Calculated properties

Formula  Method  Remark  Breaking Sc-C bond distance at the TS [Å]  Rigid-slab imaginary frequency at the first-order saddle point, given as a positive number [cm^-1]  Transition-state net Bader charge of the adsorbate [e]  ZPE difference between transition state and initial state [eV]
dissociation step *Sc(C2H5)Br2 → *ScBr2 + *C2H5 on the (111) facet of Al3Sc terminated by both Al and Sc  rev-vdW-DF2  -  3.03  102  -0.63  -0.02
reaction Sc(Cp)* → Sc* + (Cp)* on Sc/Si-terminated ScSi(010) (axes c < a < b)  rev-vdW-DF2  DFT didn't follow the whole path  3.26  24  -0.34  0.01